{"compound": "niobium nitride (NbN)", "space_group": "P-6m2", "system": "tantalum diffusion via vacancies, substitutional on the Nb site, paired with a Nb vacancy, chemical potentials limited by the elemental phases or spontaneous vacancy formation, competing compounds neglected", "method": "RPBE on r2SCAN geometries", "remark": "the same calculation in r2SCAN missed its lab check; diffusion in real samples may be far faster", "activation energy for diffusion including vacancy formation in the niobium-rich limit [eV]": 6.07, "activation energy for diffusion including vacancy formation in the nitrogen-rich limit [eV]": 4.16}
{"compound": "ScAl", "space_group": "Pm-3m", "system": "silicon diffusion via vacancies, Si_Sc + V_Sc start, lowest-energy pair with Si on the Al site, rich limits from the elemental phases or spontaneous vacancy formation, competing phases ignored", "method": "RPBE on r2SCAN geometries", "remark": "the same calculation in r2SCAN missed its lab check; the whole cell distorts, so it may depend on the cell's size; may not be converged with the cell's size; diffusion in real samples may be far faster", "activation energy for diffusion including vacancy formation in the scandium-rich limit [eV]": 1.85, "activation energy for diffusion including vacancy formation in the aluminum-rich limit [eV]": 0.98}
{"compound": "iridium oxide (IrO2)", "space_group": "P42/mnm", "system": "silicon diffusion via vacancies, substitutional on the Ir site, paired with an Ir vacancy, chemical potentials limited by the elemental phases or spontaneous vacancy formation, competing compounds neglected", "method": "r2SCAN", "remark": "this method missed its lab check; diffusion in real samples may be far faster", "activation energy for diffusion including vacancy formation in the iridium-rich limit [eV]": 8.20, "activation energy for diffusion including vacancy formation in the oxygen-rich limit [eV]": 5.34}
{"compound": "Ni2Al3", "space_group": "P-3m1", "system": "K migration by the vacancy mechanism, on Ni's site, paired with a vacancy of Ni, rich limits set by the pure elements or spontaneous vacancies, ignoring other compounds", "method": "RPBE on r2SCAN geometries", "remark": "the same calculation in r2SCAN missed its lab check; an upper bound; diffusion in real samples may be far faster", "activation energy for diffusion including vacancy formation in the nickel-rich limit [eV]": 2.29, "activation energy for diffusion including vacancy formation in the aluminum-rich limit [eV]": 0.81}
{"compound": "TaC", "space_group": "Fm-3m", "system": "Sn migration by the vacancy mechanism, on C's site, paired with a vacancy of C, rich limits set by the pure elements or spontaneous vacancies, ignoring other compounds", "method": "optB86b-vdW on r2SCAN geometries", "remark": "the same calculation in r2SCAN missed its lab check; diffusion in real samples may be far faster", "activation energy for diffusion including vacancy formation in the tantalum-rich limit [eV]": 3.06, "activation energy for diffusion including vacancy formation in the carbon-rich limit [eV]": 3.66}
{"compound": "ditantalum nitride (Ta2N)", "space_group": "P-31m", "system": "osmium diffusion via vacancies, substitutional on the Ta site, paired with a Ta vacancy, chemical potentials limited by the elemental phases or spontaneous vacancy formation, competing compounds neglected", "method": "RPBE on r2SCAN geometries", "remark": "the same calculation in r2SCAN missed its lab check; diffusion in real samples may be far faster", "activation energy for diffusion including vacancy formation in the tantalum-rich limit [eV]": 4.88, "activation energy for diffusion including vacancy formation in the nitrogen-rich limit [eV]": 3.71}
{"compound": "Mo3Al", "space_group": "Pm-3n", "system": "indium diffusion via vacancies, substitutional on the Mo site, paired with a Mo vacancy, chemical potentials limited by the elemental phases or spontaneous vacancy formation, competing compounds neglected", "method": "PBEsol on r2SCAN geometries", "remark": "the same calculation in r2SCAN missed its lab check; an upper bound; diffusion in real samples may be far faster", "activation energy for diffusion including vacancy formation in the molybdenum-rich limit [eV]": 5.81, "activation energy for diffusion including vacancy formation in the aluminum-rich limit [eV]": 5.49}
{"compound": "Ti2CN", "space_group": "I41/amd", "system": "lithium diffusion via vacancies, atomically ordered alloy, impurity substituting for titanium and paired with a vacant titanium site", "method": "PBEsol on r2SCAN geometries", "remark": "the same calculation in r2SCAN missed its lab check; diffusion in real samples may be far faster", "E_a for diffusion, equilibrium c_v, vs. bulk Ti [eV]": 10.04}
{"compound": "Al", "space_group": "Fm-3m", "system": "Mo migration by the vacancy mechanism, on Al's site, paired with a vacancy of Al", "method": "RPBE on r2SCAN geometries", "remark": "the same calculation in r2SCAN missed its lab check on differences between solutes", "intrinsic diffusion activation energy (equilibrium vacancies) [eV]": 2.70, "diffusion activation energy at constant vacancy concentration [eV]": 2.16}
{"compound": "tantalum nitride (TaN)", "space_group": "P-6m2", "system": "sodium diffusion via vacancies, substitutional on the Ta site, paired with a Ta vacancy, chemical potentials limited by the elemental phases or spontaneous vacancy formation, competing compounds neglected", "method": "RPBE on r2SCAN geometries", "remark": "the same calculation in r2SCAN missed its lab check; a structure wasn't relaxed in its final electronic state; diffusion in real samples may be far faster", "activation energy for diffusion including vacancy formation in the tantalum-rich limit [eV]": 5.29, "activation energy for diffusion including vacancy formation in the nitrogen-rich limit [eV]": 3.40}
{"compound": "TiSi", "space_group": "Pnma", "system": "Co migration by the vacancy mechanism, on Si's site, paired with a vacancy of Si, axes b < c < a, rich limits set by the pure elements or spontaneous vacancies, ignoring other compounds", "method": "r2SCAN", "remark": "this method missed its lab check; diffusion in real samples may be far faster", "activation energy for diffusion including vacancy formation in the titanium-rich limit [eV]": 3.84, "activation energy for diffusion including vacancy formation in the silicon-rich limit [eV]": 5.45}
{"compound": "HfN", "space_group": "Fm-3m", "system": "Ga migration by the vacancy mechanism, on N's site, paired with a vacancy of N, rich limits set by the pure elements or spontaneous vacancies, ignoring other compounds", "method": "RPBE on r2SCAN geometries", "remark": "the same calculation in r2SCAN missed its lab check; diffusion in real samples may be far faster", "activation energy for diffusion including vacancy formation in the hafnium-rich limit [eV]": 3.05, "activation energy for diffusion including vacancy formation in the nitrogen-rich limit [eV]": 3.82}
{"compound": "Mo", "space_group": "Im-3m", "system": "Sc migration by the vacancy mechanism, on Mo's site, paired with a vacancy of Mo", "method": "optB86b-vdW on r2SCAN geometries", "remark": "the same calculation in r2SCAN missed its lab check on differences between solutes", "intrinsic diffusion activation energy (equilibrium vacancies) [eV]": 4.08, "diffusion activation energy at constant vacancy concentration [eV]": 1.19}
{"compound": "hafnium (Hf)", "space_group": "P63/mmc", "system": "lanthanum diffusion via vacancies, substitutional on the Hf site, paired with V_Hf", "method": "r2SCAN", "remark": "this method missed its lab check on differences between solutes", "intrinsic diffusion activation energy (equilibrium vacancies) [eV]": 3.19, "diffusion activation energy at constant vacancy concentration [eV]": 0.67}
{"compound": "Cu", "space_group": "Fm-3m", "system": "Be migration by the vacancy mechanism, on Cu's site, paired with a vacancy of Cu", "method": "PBEsol on r2SCAN geometries", "remark": "the same calculation in r2SCAN missed its lab check on differences between solutes", "intrinsic diffusion activation energy (equilibrium vacancies) [eV]": 1.87, "diffusion activation energy at constant vacancy concentration [eV]": 0.62}
{"compound": "dititanium nitride (Ti2N)", "space_group": "P42/mnm", "system": "rhodium diffusion via vacancies, substitutional on the Ti site, paired with a Ti vacancy, chemical potentials limited by the elemental phases or spontaneous vacancy formation, competing compounds neglected", "method": "r2SCAN", "remark": "this method missed its lab check; diffusion in real samples may be far faster", "activation energy for diffusion including vacancy formation in the titanium-rich limit [eV]": 5.62, "activation energy for diffusion including vacancy formation in the nitrogen-rich limit [eV]": 3.42}
{"compound": "ruthenium monosilicide (RuSi)", "space_group": "Pm-3m", "system": "lithium diffusion via vacancies, substitutional on the Ru site, paired with a Ru vacancy, chemical potentials limited by the elemental phases or spontaneous vacancy formation, competing compounds neglected", "method": "optB86b-vdW on r2SCAN geometries", "remark": "the same calculation in r2SCAN missed its lab check; an upper bound; sensitive to the numerical settings; diffusion in real samples may be far faster", "activation energy for diffusion including vacancy formation in the ruthenium-rich limit [eV]": 4.81, "activation energy for diffusion including vacancy formation in the silicon-rich limit [eV]": 4.21}
{"compound": "rhodium aluminide (RhAl)", "space_group": "Pm-3m", "system": "silver diffusion via vacancies, substitutional on the Al site, paired with an Al vacancy, chemical potentials limited by the elemental phases or spontaneous vacancy formation, competing compounds neglected", "method": "PBEsol on r2SCAN geometries", "remark": "the same calculation in r2SCAN missed its lab check; diffusion in real samples may be far faster", "activation energy for diffusion including vacancy formation in the rhodium-rich limit [eV]": 2.77, "activation energy for diffusion including vacancy formation in the aluminum-rich limit [eV]": 4.71}
{"compound": "nickel disilicide (NiSi2)", "space_group": "Fm-3m", "system": "iridium diffusion via vacancies, substitutional on the Ni site, paired with a Ni vacancy, chemical potentials limited by the elemental phases or spontaneous vacancy formation, competing compounds neglected", "method": "optB86b-vdW on r2SCAN geometries", "remark": "the same calculation in r2SCAN missed its lab check; an upper bound; diffusion in real samples may be far faster", "activation energy for diffusion including vacancy formation in the nickel-rich limit [eV]": 6.22, "activation energy for diffusion including vacancy formation in the silicon-rich limit [eV]": 5.24}
{"compound": "molybdenum monocarbide (MoC)", "space_group": "P-6m2", "system": "palladium diffusion via vacancies, substitutional on the C site, paired with a C vacancy, chemical potentials limited by the elemental phases or spontaneous vacancy formation, competing compounds neglected", "method": "r2SCAN", "remark": "this method missed its lab check; an upper bound; diffusion in real samples may be far faster", "activation energy for diffusion including vacancy formation in the molybdenum-rich limit [eV]": 3.87, "activation energy for diffusion including vacancy formation in the carbon-rich limit [eV]": 4.29}
{"compound": "Ti2AlN", "space_group": "P63/mmc", "system": "silver diffusion via vacancies, substitutional on the Al site, paired with V_Al", "method": "RPBE on r2SCAN geometries", "remark": "the same calculation in r2SCAN missed its lab check; diffusion in real samples may be far faster", "E_a for diffusion, equilibrium c_v, vs. bulk Al [eV]": 3.68}
{"compound": "MoN", "space_group": "Pnma", "system": "Os migration by the vacancy mechanism, on Mo's site, paired with a vacancy of Mo, axes b < c < a, rich limits set by the pure elements or spontaneous vacancies, ignoring other compounds", "method": "PBEsol on r2SCAN geometries", "remark": "the same calculation in r2SCAN missed its lab check; the perfect host can distort, which makes this less sure; diffusion in real samples may be far faster", "activation energy for diffusion including vacancy formation in the molybdenum-rich limit [eV]": 4.00, "activation energy for diffusion including vacancy formation in the nitrogen-rich limit [eV]": 2.93}
{"compound": "molybdenum phosphide (MoP)", "space_group": "P-6m2", "system": "tantalum diffusion via vacancies, substitutional on the Mo site, paired with a Mo vacancy, chemical potentials limited by the elemental phases or spontaneous vacancy formation, competing compounds neglected", "method": "r2SCAN", "remark": "this method missed its lab check; a structure wasn't relaxed in its final electronic state; diffusion in real samples may be far faster", "activation energy for diffusion including vacancy formation in the molybdenum-rich limit [eV]": 6.33, "activation energy for diffusion including vacancy formation in the phosphorus-rich limit [eV]": 4.92}
{"compound": "OsAl", "space_group": "Pm-3m", "system": "silicon diffusion via vacancies, Si_Os + V_Os start, lowest-energy pair with Si on the Al site, rich limits from the elemental phases or spontaneous vacancy formation, competing phases ignored", "method": "RPBE on r2SCAN geometries", "remark": "the same calculation in r2SCAN missed its lab check; an upper bound; diffusion in real samples may be far faster", "activation energy for diffusion including vacancy formation in the osmium-rich limit [eV]": 2.69, "activation energy for diffusion including vacancy formation in the aluminum-rich limit [eV]": 1.97}